First-principles data

Within harmonic transition-state theory on r2SCAN+rVV10//rev-vdW-DF2, CH3N(CH3)CH2CH2NCH2* → CH3N(CH3)CH2CH2NCH* + H* on the Al-terminated Ni2Al3(10-11) surface (remark: the same calculation in rev-vdW-DF2 missed its lab check on barriers) is found to have a log10 kf(200 °C) in s⁻¹ of 6.2, a log10 kf(300 °C) in s⁻¹ of 7.4, a log10 kf(400 °C) in s⁻¹ of 8.3, a log10 of the reverse reaction rate per site in s⁻¹ at unit coverages and 300 °C of 3.4 and a log10 of the fraction of gas-phase collisions with the surface that lead to reaction at 300 °C of 0.0.

A defect pair of substitutional aluminum on the titanium site and substitutional yttrium on the titanium site in anatase (titania) (charge -2, atom: Al with 6 O at 1.85 to 1.94 Å, part of the defect) was studied in r2SCAN ΔSCF (remark: such values missed their lab check, which had only other elements), where its Al 2p binding energy minus that of aluminum substituting for titanium in charge state -1 equals -0.19 eV, its initial-state Al 2p binding-energy shift with respect to the Al_Ti defect with charge -1 equals -0.20 eV and its final-state component of the Al 2p CLS (vs. Al_Ti with q = -1) equals 0.01 eV.

the oxidative addition of N2H4 at the Rh centre of Rh(Me-amd)(CO)2 in the gas phase to yield Rh(Me-amd)(NH2)2(CO)2 (Me-amd: N,N'-dimethylacetamidinate) was studied in transition-state theory with Eckart tunneling on r2SCAN-D4//ωB97X-D3(BJ) (remark: the same calculation in ωB97M-V missed its lab check on rates; spin-contaminated; may be far slower at low pressure), where its log10 k at 100 °C (high-pressure limit, k in cm³ molecule⁻¹ s⁻¹) equals -37.7, its log10 k at 200 °C (high-pressure limit, k in cm³ molecule⁻¹ s⁻¹) equals -32.9, its log10 k at 300 °C (high-pressure limit, k in cm³ molecule⁻¹ s⁻¹) equals -29.7 and its log10 k at 400 °C (high-pressure limit, k in cm³ molecule⁻¹ s⁻¹) equals -27.4.

Within RPBE on rescaled r2SCAN geometries, the chlorine interstitial in palladium silicide in P-62m (P_Cl2 = 1 bar, solid solution only, compounds not considered) (remark: not checked against measurements) is found to have a common logarithm of the equilibrium Cl-to-host atom ratio in solid solution at 100 °C of -37.6, a common logarithm of the equilibrium Cl-to-host atom ratio in solid solution at 400 °C of -22.9 and a common logarithm of the equilibrium Cl-to-host atom ratio in solid solution at 800 °C of -16.1.

Within r2SCAN+rVV10, a 3-atom manganese cluster on oxygen-covered Ru(0001) (1/4 monolayer, hcp hollows, 2×2) (most stable cluster geometry obtained, surface reaction not included) (remark: this method missed its lab check; rests on an intact structure that is metastable against reacting with the surface; the slab's magnetism may be an artefact) is found to have an energy gain per atom on clustering of isolated adatoms (positive if clustering is favourable) of 0.23 eV, an energy cost of splitting off one atom as an isolated adatom of 0.34 eV and a mean adsorption energy per atom relative to free atoms (positive = exothermic) of 3.46 eV.

AlH2I* → AlH2* + I* on η2-CuAl(001) (Al/Cu-terminated, axis convention b < c < a) was studied in r2SCAN+rVV10//rev-vdW-DF2 (remark: this method puts whole depositions too far uphill), where its ΔE_rxn (species adsorbed separately) equals -0.02 eV.

Substitutional technetium on the hafnium site in monoclinic hafnia (charge -2, spin 1/2, about C1 symmetry, nucleus: Tc with 6 O at 2.07 to 2.33 Å, part of the defect and with the most spin) was studied in PBEsol on HSE06 geometries, where its spin density integrated over the atom's Voronoi cell equals 0.858 electrons.

Within harmonic transition-state theory on rev-vdW-DF2, the reaction Ni(cyclo[CCHCHCHCH])(NO)* → Ni(NO)* + cyclo[CCHCHCHCH]* on Ni/Si-terminated NiSi(010) (axes b < a < c) (remark: this method missed its lab check on barriers; an adsorbate's ring lies on the surface, and has nearly left its metal) is found to have a log10 kf(200 °C) in s⁻¹ of 11.3, a log10 kf(300 °C) in s⁻¹ of 11.5 and a log10 kf(400 °C) in s⁻¹ of 11.7.

The ligand transfer F* + Zn(C2H5)2 → C2H5* + ZnF(C2H5), which hands C2H5 to a top In atom (originally bonded to 6 F) on InF3 (01-12) surface (1.17 nm² supercell) was studied in r2SCAN+rVV10 (remark: other bonds change too; the saddle may be that of another motion), where its interatomic C-In distance in the activated complex (bond made by the reaction) equals 3.13 Å, its interatomic Zn-F distance in the activated complex (bond made by the reaction) equals 2.15 Å, its interatomic Zn-C distance in the activated complex (bond cleaved by the reaction) equals 1.96 Å, its F-In interatomic distance at the saddle point, shorter of two bonds the reaction breaks equals 2.13 Å, its F-In distance at the transition state, a bond that the reaction breaks, longer of two equals 2.23 Å and its lower bound on the barrier's imaginary frequency along the reaction coordinate at the transition state equals 97 1/cm.

Within RPBE, Th transport along the coincidence interface of Ir(111) with TaN(0001) of WC type, N-terminated (surface cell ratio 16:13, misorientation 13.9°, ε1 = 2.7% and ε2 = 2.7% in TaN) (remark: the same calculation in r2SCAN missed its lab check; an idealized interface) is found to have a Th interstitial(cy) migration barrier along [1-21] of 2.79 eV.

Within rev-vdW-DF2, Si(CH3)2(OC(CH3)(CHC(CH3)(O))) on Pt(111) is found to have a shortest interfacial O–Pt bond, adsorbate O to surface Pt of 2.19 Å, a shortest interfacial C–Pt bond, adsorbate C to surface Pt of 2.12 Å, a shortest interfacial Si–Pt bond, adsorbate Si to surface Pt of 2.33 Å, a r_max(C–C), adsorbate-internal bonds of 1.53 Å, a longest C–O bond in the adsorbed species of 1.40 Å and an O–Si bond length in the adsorbate of 1.70 Å.

an MFM capacitor at 0 V (ferroelectric: Pca21 HfO2 (111), both electrodes: V (111)) (6 cation layers thick, bcc V strained to match the film, single domain with abrupt interfaces, polarization relative to cubic fluorite) was studied in r2SCAN+rVV10 (remark: not checked against measurements), where its lowest eigenvalue of the in-plane strain tensor of the electrode matched to the film (tension positive) equals -2.6 % and its upper principal value of the electrode's lattice-mismatch strain when fitted to the film (positive if stretched) equals -0.1 %.